At the r2SCAN meta-GGA level, a Ga atom (bonded to 4 O; 3.57 Å from the defect) at interstitial H (charge +1; as a hydroxyl; nearest metals Ga at 2.4 Å, Ga at 2.6 Å, In at 2.7 Å, In at 2.8 Å and In at 2.8 Å) in InGaZnO4 in the amorphous phase (remark: such values missed their lab check; a learned potential made the glass) shows a C_Q (e²qQ/h) of ⁷¹Ga of -14.8 MHz and a ηQ of 0.69.
According to rev-vdW-DF2, the C_Ir defect 0.6 Å beneath the Si-terminated (011) surface of IrSi (lattice parameters b < a < c, C moves off the lattice site on relaxation) (remark: this method missed its lab check on pure metals; reference state: a whole plane shifted sideways, so it may depend on the slab's size) has an impurity segregation energy, E(this site) − E(same site type 3.5 Å deep) of -0.19 eV.